DFT results

Compound & Space group & System & Method & Remark & Result \\
\hline
orthorhombic HgZn2S3 & Fdd2, no. 43 & free holes & r2SCAN + spin-orbit coupling & - & Seebeck coefficient at 300 K (doping 1e+18 per cm³) 579 μV/K; Seebeck coefficient at 300 K (doping 1e+19 per cm³) 382 μV/K; Seebeck coefficient at 300 K (doping 1e+20 per cm³) 199 μV/K; Seebeck coefficient at 300 K (doping 1e+21 per cm³) 61 μV/K \\
orthorhombic La2Te2S & Cmc21, no. 36 & n-type conduction & r2SCAN + spin-orbit coupling & - & Seebeck coefficient at 300 K (doping 1e+18 per cm³) -439 μV/K; Seebeck coefficient at 300 K (doping 1e+19 per cm³) -246 μV/K; Seebeck coefficient at 300 K (doping 1e+20 per cm³) -89 μV/K; Seebeck coefficient at 300 K (doping 1e+21 per cm³) -16 μV/K \\
tetragonal ThAgPO & P4/nmm, no. 129 & free holes & HSE06 + spin-orbit coupling & - & Seebeck coefficient at 300 K (doping 1e+18 per cm³) 322 μV/K; Seebeck coefficient at 300 K (doping 1e+19 per cm³) 146 μV/K; Seebeck coefficient at 300 K (doping 1e+20 per cm³) 53 μV/K \\
ZrGeO4 & I41/amd & electrons & HSE06 + spin-orbit coupling & - & Seebeck coefficient at 300 K (doping 1e+18 per cm³) -447 μV/K; Seebeck coefficient at 300 K (doping 1e+19 per cm³) -254 μV/K; Seebeck coefficient at 300 K (doping 1e+20 per cm³) -98 μV/K; Seebeck coefficient at 300 K (doping 1e+21 per cm³) -60 μV/K \\
tetragonal strontium hafnate & I4/mcm, no. 140 & n-type conduction & r2SCAN + spin-orbit coupling & - & Seebeck coefficient at 300 K (doping 1e+18 per cm³) -460 μV/K; Seebeck coefficient at 300 K (doping 1e+19 per cm³) -268 μV/K; Seebeck coefficient at 300 K (doping 1e+20 per cm³) -120 μV/K; Seebeck coefficient at 300 K (doping 1e+21 per cm³) -44 μV/K \\
hexagonal Ba3InB9O18 & P63/m, no. 176 & free holes & HSE06 + spin-orbit coupling & - & Seebeck coefficient at 300 K (doping 1e+18 per cm³) 701 μV/K; Seebeck coefficient at 300 K (doping 1e+19 per cm³) 502 μV/K; Seebeck coefficient at 300 K (doping 1e+20 per cm³) 304 μV/K; Seebeck coefficient at 300 K (doping 1e+21 per cm³) 109 μV/K \\
rhombohedral SrBi2ZrO6 & R3, no. 146 & free holes & HSE06 + spin-orbit coupling & The holes are so heavy that they may hop rather than move in bands, which the calculation assumes & Seebeck coefficient at 300 K (doping 1e+18 per cm³) 741 μV/K; Seebeck coefficient at 300 K (doping 1e+19 per cm³) 543 μV/K; Seebeck coefficient at 300 K (doping 1e+20 per cm³) 345 μV/K; Seebeck coefficient at 300 K (doping 1e+21 per cm³) 153 μV/K \\
Zn2InSbO6 & R3 & electrons & r2SCAN + spin-orbit coupling & - & Seebeck coefficient at 300 K (doping 1e+18 per cm³) -306 μV/K; Seebeck coefficient at 300 K (doping 1e+19 per cm³) -130 μV/K; Seebeck coefficient at 300 K (doping 1e+20 per cm³) -34 μV/K \\
Sr2ScAlSe5 & Cmc21 & electrons & HSE06 + spin-orbit coupling & - & Seebeck coefficient at 300 K (doping 1e+18 per cm³) -440 μV/K; Seebeck coefficient at 300 K (doping 1e+19 per cm³) -248 μV/K; Seebeck coefficient at 300 K (doping 1e+20 per cm³) -96 μV/K; Seebeck coefficient at 300 K (doping 1e+21 per cm³) -17 μV/K \\
scheelite-type scandium vanadate & I41/a, no. 88 & n-type conduction & HSE06 + spin-orbit coupling & - & Seebeck coefficient at 300 K (doping 1e+18 per cm³) -750 μV/K; Seebeck coefficient at 300 K (doping 1e+19 per cm³) -552 μV/K; Seebeck coefficient at 300 K (doping 1e+20 per cm³) -357 μV/K; Seebeck coefficient at 300 K (doping 1e+21 per cm³) -180 μV/K \\
monoclinic ordered GeTe0.5Se0.5 & Pm, no. 6 & free holes & HSE06 + spin-orbit coupling & - & Seebeck coefficient at 300 K (doping 1e+18 per cm³) 202 μV/K; Seebeck coefficient at 300 K (doping 1e+19 per cm³) 97 μV/K; Seebeck coefficient at 300 K (doping 1e+20 per cm³) 92 μV/K \\
tetragonal ordered Ba0.5Sr0.5AgSeF & P4mm, no. 99 & free holes & r2SCAN + spin-orbit coupling & - & Seebeck coefficient at 300 K (doping 1e+18 per cm³) 533 μV/K; Seebeck coefficient at 300 K (doping 1e+19 per cm³) 337 μV/K; Seebeck coefficient at 300 K (doping 1e+20 per cm³) 156 μV/K; Seebeck coefficient at 300 K (doping 1e+21 per cm³) 60 μV/K \\
monoclinic Bi14O16(SeO4)5 & C2, no. 5 & free holes & HSE06 & The holes are so heavy that they may hop rather than move in bands, which the calculation assumes & Seebeck coefficient at 300 K (doping 1e+18 per cm³) 716 μV/K; Seebeck coefficient at 300 K (doping 1e+19 per cm³) 518 μV/K; Seebeck coefficient at 300 K (doping 1e+20 per cm³) 320 μV/K; Seebeck coefficient at 300 K (doping 1e+21 per cm³) 120 μV/K \\
K2GeSe3 & P-1 & holes & HSE06 + spin-orbit coupling & - & Seebeck coefficient at 300 K (doping 1e+18 per cm³) 634 μV/K; Seebeck coefficient at 300 K (doping 1e+19 per cm³) 436 μV/K; Seebeck coefficient at 300 K (doping 1e+20 per cm³) 242 μV/K; Seebeck coefficient at 300 K (doping 1e+21 per cm³) 78 μV/K \\
rhombohedral ordered Hg0.2Cd0.8Te & R3m, no. 160 & n-type conduction & r2SCAN + spin-orbit coupling & The undoped crystal's own electrons and holes change the coefficient by 10 μV/K or more up to 10¹⁸ per cm³ at 900 K, and the second set's often at heavier doping and lower temperature too. Those values hang on the gap, and on giving electrons and holes the same relaxation time. r2SCAN usually makes a gap too narrow. HSE06 gives these bands a gap of 0.75 eV & Seebeck coefficient at 300 K (doping 1e+18 per cm³) -147 μV/K; Seebeck coefficient at 300 K (doping 1e+19 per cm³) -49 μV/K \\
cubic LaInF6 & Fm-3m, no. 225 & free holes & r2SCAN + spin-orbit coupling & - & Seebeck coefficient at 300 K (doping 1e+18 per cm³) 713 μV/K; Seebeck coefficient at 300 K (doping 1e+19 per cm³) 515 μV/K; Seebeck coefficient at 300 K (doping 1e+20 per cm³) 320 μV/K; Seebeck coefficient at 300 K (doping 1e+21 per cm³) 141 μV/K \\
triclinic RbZnBP2O8 & P-1, no. 2 & free holes & HSE06 + spin-orbit coupling & The holes are so heavy that they may hop rather than move in bands, which the calculation assumes & Seebeck coefficient at 300 K (doping 1e+18 per cm³) 783 μV/K; Seebeck coefficient at 300 K (doping 1e+19 per cm³) 585 μV/K; Seebeck coefficient at 300 K (doping 1e+20 per cm³) 386 μV/K; Seebeck coefficient at 300 K (doping 1e+21 per cm³) 190 μV/K \\
tetragonal BaMg2Ge2 & I4/mmm, no. 139 & free holes & HSE06 + spin-orbit coupling & - & Seebeck coefficient at 300 K (doping 1e+18 per cm³) 0 μV/K; Seebeck coefficient at 300 K (doping 1e+19 per cm³) 0 μV/K; Seebeck coefficient at 300 K (doping 1e+20 per cm³) 2 μV/K; Seebeck coefficient at 300 K (doping 1e+21 per cm³) 12 μV/K \\
orthorhombic LiLa2HO3 & Immm, no. 71 & free holes & HSE06 + spin-orbit coupling & - & Seebeck coefficient at 300 K (doping 1e+18 per cm³) 572 μV/K; Seebeck coefficient at 300 K (doping 1e+19 per cm³) 374 μV/K; Seebeck coefficient at 300 K (doping 1e+20 per cm³) 176 μV/K; Seebeck coefficient at 300 K (doping 1e+21 per cm³) 30 μV/K \\
tetragonal Ca2OTe & P4/nmm, no. 129 & free holes & r2SCAN + spin-orbit coupling & - & Seebeck coefficient at 300 K (doping 1e+18 per cm³) 548 μV/K; Seebeck coefficient at 300 K (doping 1e+19 per cm³) 351 μV/K; Seebeck coefficient at 300 K (doping 1e+20 per cm³) 165 μV/K; Seebeck coefficient at 300 K (doping 1e+21 per cm³) 38 μV/K \\
CdSe2O5 & C2/c & electrons & HSE06 + spin-orbit coupling & - & Seebeck coefficient at 300 K (doping 1e+18 per cm³) -573 μV/K; Seebeck coefficient at 300 K (doping 1e+19 per cm³) -376 μV/K; Seebeck coefficient at 300 K (doping 1e+20 per cm³) -185 μV/K; Seebeck coefficient at 300 K (doping 1e+21 per cm³) -55 μV/K \\
tetragonal Ba4BiAsO & I4mm, no. 107 & n-type conduction & HSE06 + spin-orbit coupling & - & Seebeck coefficient at 300 K (doping 1e+18 per cm³) -337 μV/K; Seebeck coefficient at 300 K (doping 1e+19 per cm³) -156 μV/K; Seebeck coefficient at 300 K (doping 1e+20 per cm³) -50 μV/K \\
wulfenite (lead molybdate) & I41/a, no. 88 & free holes & r2SCAN + spin-orbit coupling & - & Seebeck coefficient at 300 K (doping 1e+18 per cm³) 689 μV/K; Seebeck coefficient at 300 K (doping 1e+19 per cm³) 491 μV/K; Seebeck coefficient at 300 K (doping 1e+20 per cm³) 296 μV/K; Seebeck coefficient at 300 K (doping 1e+21 per cm³) 120 μV/K \\
trigonal La3Ga3Al2SnO14 & P321, no. 150 & free holes & HSE06 + spin-orbit coupling & - & Seebeck coefficient at 300 K (doping 1e+18 per cm³) 716 μV/K; Seebeck coefficient at 300 K (doping 1e+19 per cm³) 518 μV/K; Seebeck coefficient at 300 K (doping 1e+20 per cm³) 322 μV/K; Seebeck coefficient at 300 K (doping 1e+21 per cm³) 143 μV/K \\
PbS2 & I4/mcm & holes & HSE06 + spin-orbit coupling & - & Seebeck coefficient at 300 K (doping 1e+18 per cm³) 268 μV/K; Seebeck coefficient at 300 K (doping 1e+19 per cm³) 105 μV/K; Seebeck coefficient at 300 K (doping 1e+20 per cm³) 26 μV/K \\
tetragonal SiO2 (silica) & I-42d, no. 122 & free holes & HSE06 + spin-orbit coupling & - & Seebeck coefficient at 300 K (doping 1e+18 per cm³) 730 μV/K; Seebeck coefficient at 300 K (doping 1e+19 per cm³) 532 μV/K; Seebeck coefficient at 300 K (doping 1e+20 per cm³) 336 μV/K; Seebeck coefficient at 300 K (doping 1e+21 per cm³) 161 μV/K \\
Ba2In2O5 & Ima2 & electrons & HSE06 + spin-orbit coupling & - & Seebeck coefficient at 300 K (doping 1e+18 per cm³) -334 μV/K; Seebeck coefficient at 300 K (doping 1e+19 per cm³) -152 μV/K; Seebeck coefficient at 300 K (doping 1e+20 per cm³) -41 μV/K \\
cubic CaRh2O4 & Fd-3m, no. 227 & n-type conduction & HSE06 + spin-orbit coupling & - & Seebeck coefficient at 300 K (doping 1e+18 per cm³) -632 μV/K; Seebeck coefficient at 300 K (doping 1e+19 per cm³) -435 μV/K; Seebeck coefficient at 300 K (doping 1e+20 per cm³) -242 μV/K; Seebeck coefficient at 300 K (doping 1e+21 per cm³) -86 μV/K \\
tetragonal Ag2AlBS4 & I-4, no. 82 & n-type conduction & r2SCAN + spin-orbit coupling & - & Seebeck coefficient at 300 K (doping 1e+18 per cm³) -322 μV/K; Seebeck coefficient at 300 K (doping 1e+19 per cm³) -145 μV/K; Seebeck coefficient at 300 K (doping 1e+20 per cm³) -64 μV/K \\
trigonal ordered CuGa0.5Al0.5O2 & P-3m1, no. 164 & free holes & HSE06 + spin-orbit coupling & - & Seebeck coefficient at 300 K (doping 1e+18 per cm³) 830 μV/K; Seebeck coefficient at 300 K (doping 1e+19 per cm³) 631 μV/K; Seebeck coefficient at 300 K (doping 1e+20 per cm³) 432 μV/K; Seebeck coefficient at 300 K (doping 1e+21 per cm³) 231 μV/K \\
orthorhombic Ag2HgSiS4 & Pmn21, no. 31 & n-type conduction & HSE06 + spin-orbit coupling & - & Seebeck coefficient at 300 K (doping 1e+18 per cm³) -302 μV/K; Seebeck coefficient at 300 K (doping 1e+19 per cm³) -128 μV/K; Seebeck coefficient at 300 K (doping 1e+20 per cm³) -35 μV/K \\
Ca6TeSe5 & C2/m & holes & HSE06 + spin-orbit coupling & - & Seebeck coefficient at 300 K (doping 1e+18 per cm³) 475 μV/K; Seebeck coefficient at 300 K (doping 1e+19 per cm³) 281 μV/K; Seebeck coefficient at 300 K (doping 1e+20 per cm³) 112 μV/K; Seebeck coefficient at 300 K (doping 1e+21 per cm³) 29 μV/K \\